LuTa3O9(10-1) surface (space group P2_1/m), Lu termination above 2 O; r2SCAN; outward relaxation of surface Lu atoms relative to the slab center -0.28 Å
Nb5Se4 (space group I4/m), (310) surface, ending in Se over Nb, Se and Nb; r2SCAN; outward relaxation of surface Se atoms relative to the slab center 0.41 Å
VF4(20-1) surface (space group P2_1/c), F termination above F, F, V and F; r2SCAN+U+rVV10; outward relaxation of surface F atoms relative to the slab center 0.05 Å
LaNi2Si2(001) surface (space group I4/mmm), a half layer of La termination above Si; r2SCAN; outward relaxation of surface La atoms relative to the slab center -0.25 Å